Computed values

Compound & Symmetry & Case & Method & Remark & Result \\
\hline
aluminium nitride & - & H_i-Vac_N associate, charge -2, atom: Al with 3 N at 1.92 to 1.97 Å, 1.9 Å from the defect & PBEsol ΔSCF on r2SCAN geometries & such values missed their lab check, which had only other elements & Al 2p binding energy shift with respect to the pristine bulk -1.68 eV \\
TiN(001)/a-Al2O3/TiN(001) stack & - & Al atom (bonded to 5 O at 1.76 to 2.13 Å; 4.0 Å into the amorphous Al2O3 from the electrode's outer plane) in a stack & r2SCAN ΔSCF & atoms' shifts narrowly missed their lab check; one small model of the interface; the stack has a lower, rebuilt form; the shift's zero is unsure by a few tenths of an eV; the frozen core made Al's shifts 12% off in test molecules & Al 2p core-electron binding energy shift (ΔCEBE), zeroed at the mean for amorphous Al2O3 lying 3 to 5.5 Å from the metal -0.10 eV \\
Al2O3 film on the GaN(0001) substrate & - & Al atom (bonded to 4 O at 1.81 to 1.95 Å and 1 N at 1.94 Å; 1.0 Å into the amorphous Al2O3 from the interface at the N face (000-1) of GaN) in a stack & r2SCAN ΔSCF on HSE06 geometries & atoms' shifts narrowly missed their lab check; one small model of the interface; the glass has partly ordered; the frozen core made Al's shifts 12% off in test molecules & core-level shift (CLS) of Al 2p from its mean binding energy at interior sites of the amorphous Al2O3 0.01 eV \\
α-aluminium oxide & - & Vac_O-Vac_O associate, charge +2, atom: Al with 5 O at 1.82 to 1.94 Å, 2.1 Å from the defect & HSE06 ΔSCF on r2SCAN geometries & such values missed their lab check, which had only other elements & Al 2p binding energy shift with respect to the pristine bulk 0.79 eV \\
amorphous SiO2 capped with amorphous Al2O3 & - & Al atom (bonded to 4 O at 1.71 to 1.86 Å; 2.3 Å from the defect's centre; 2.8 Å into the amorphous Al2O3 from the interface) at interstitial H (charge +1; 4.0 Å into the amorphous Al2O3 from the interface) in a stack & r2SCAN ΔSCF on HSE06 geometries & atoms' shifts narrowly missed their lab check; one small model of the interface; the frozen core made Al's shifts 12% off in test molecules & defect-induced shift in the Al 2p binding energy of the same atom 1.46 eV \\
amorphous Al2O3 capped with amorphous ZrO2 & - & Al atom (bonded to 4 O at 1.77 to 1.82 Å; 4.6 Å into the amorphous Al2O3 from the interface) in a stack & PBEsol ΔSCF on HSE06 geometries & atoms' shifts narrowly missed their lab check; one small model of the interface; the frozen core made Al's shifts 12% off in test molecules & core-level shift (CLS) of Al 2p from its mean binding energy at interior sites of the amorphous Al2O3 0.29 eV; initial-state (IS) term of the Al 2p core-level shift (CLS) with the mean line inside the amorphous Al2O3 taken as zero 0.25 eV; electronic relaxation contribution to the Al 2p BE shift from the average over interior aluminum atoms of the amorphous Al2O3 0.04 eV \\
Al2O3/SiO2/Si(001) & - & Al atom (bonded to 4 O at 1.75 to 1.87 Å; 0.7 Å into the amorphous Al2O3 from the SiO2/Al2O3 interface nearest the channel's lower face) in a stack & r2SCAN ΔSCF on HSE06 geometries & atoms' shifts narrowly missed their lab check; one small model of the interface; a final state kept from drawing electrons into an empty level; the frozen core made Al's shifts 12% off in test molecules & core-level shift (CLS) of Al 2p from its mean binding energy at interior sites of the amorphous Al2O3 0.80 eV \\
cubic diamond (carbon) & - & Vac_C-Al_C associate, charge -3, atom: Al with 6 C at 2.00 Å, part of the defect & HSE06 ΔSCF on r2SCAN geometries & such values missed their lab check, which had only other elements & Al 2p core-level binding energy shift relative to substitutional Al on the C site in charge state -1 -1.43 eV \\
hafnium zirconate & Pc & H_i-Al_Zr associate, polar orthorhombic phase, Hf and Zr in alternate (001) planes, charge 0, atom: Al with 6 O at 1.88 to 2.02 Å, part of the defect & PBEsol ΔSCF on r2SCAN geometries & such values missed their lab check, which had only other elements & Al 2p core-level binding energy shift relative to substitutional Al on the Hf site in charge state -1 0.01 eV \\
Al2O3 film on the Al0.25Ga0.75N(0001) substrate & - & Al atom (bonded to 4 O at 1.74 to 1.86 Å; 2.3 Å from the defect's centre; 4.1 Å into the amorphous Al2O3 from the interface at the N face (000-1) of Al0.25Ga0.75N) at an O vacancy (charge 0; 3.2 Å into the amorphous Al2O3 from the interface at the N face (000-1) of Al0.25Ga0.75N) in a stack & r2SCAN ΔSCF on HSE06 geometries & atoms' shifts narrowly missed their lab check; one small model of the interface; the glass has partly ordered; the frozen core made Al's shifts 12% off in test molecules; includes this model's interface dipole & Al 2p binding energy minus its average over interior sites of the Al0.25Ga0.75N without the defect 1.01 eV \\
rutile germanium oxide & P4_2/mnm & H_i-Al_Ge associate, charge 0, atom: Al with 6 O at 1.82 to 1.99 Å, part of the defect & PBEsol ΔSCF on r2SCAN geometries & such values missed their lab check, which had only other elements & Al 2p core-level binding energy shift relative to substitutional Al on the Ge site in charge state -1 0.56 eV \\
aluminium arsenide & - & point defect H_i, charge +1, atom: Al with 1 H at 1.84 Å and 3 As at 2.40 Å, 1.8 Å from the defect & r2SCAN ΔSCF & such values missed their lab check, which had only other elements & Al 2p binding energy shift with respect to the pristine bulk 0.82 eV; Al 2p BE shift due to initial-state effects, relative to the perfect lattice 0.80 eV; screening contribution to the Al 2p binding-energy shift with respect to the pristine crystal 0.02 eV \\